Computed values

According to transition-state theory on r2SCAN+rVV10, the reaction [C4H9S]* + Mo(C6H6)2 → [C4H9S]Mo(C6H6)* + C6H6 at a full inhibitor layer of butanethiol (bound by BuSH → C4H9S* + ½ H2; 6.1 per nm²), less one molecule per cell, on bare W(110) (1.48 nm² cell, gas at 10 Pa) (remark: not checked against measurements; from a constrained structure, not a true saddle; the reference layer relaxed to a lower form; the top is only an upper limit; the top may be a constrained point on the way into the layer; with estimated vibrations) has a log10 of the frequency factor for reaction of the adsorbed molecule in s⁻¹ at 250 °C of 11.9 and a log10 k_fwd (k_fwd in s⁻¹, adsorbed reactant) at 250 °C of -22.5.
At the transition-state theory on r2SCAN+rVV10 level, the reaction [C8H18O3P]H* + Ru(EtCp)2 → [C8H18O3P]Ru(EtCp)* + EtCpH (Ru(EtCp)2 = bis(ethylcyclopentadienyl)ruthenium) at a full inhibitor layer of octylphosphonic acid (bound by OctPO3H2 → PC8H18O3* + ½ H2; 5.7 per nm²), less one molecule per cell, on bare Ru(0001) (1.57 nm² cell, gas at 10 Pa) (remark: not checked against measurements; a higher saddle may lie on the way; an inhibitor lifts off the surface, over an unknown barrier; an unconfirmed saddle; the reference layer relaxed to a lower form; with estimated vibrations) shows a log10 of the frequency factor for reaction of the adsorbed molecule in s⁻¹ at 250 °C of 12.8 and a log10 k_fwd (k_fwd in s⁻¹, adsorbed reactant) at 250 °C of -18.9.
At the transition-state theory on r2SCAN+rVV10 level, the reaction SiH3(NSi2H6) → SiH3* + NSi2H6* at a full inhibitor layer of butanethiol (bound by BuSH → C4H9S* + ½ H2; 5.6 per nm²) on bare (100) face of TiN (at a gas pressure of 10 Pa, in a 1.78 nm² simulation cell) (remark: not checked against measurements; from a constrained structure, not a true saddle; the inhibitors move aside, over an unknown barrier; the reference layer relaxed to a lower form; with estimated vibrations) shows a log10 of the frequency factor for reaction of the adsorbed molecule in s⁻¹ at 250 °C of 8.5 and a log10 k_fwd (k_fwd in s⁻¹, adsorbed reactant) at 250 °C of -35.7.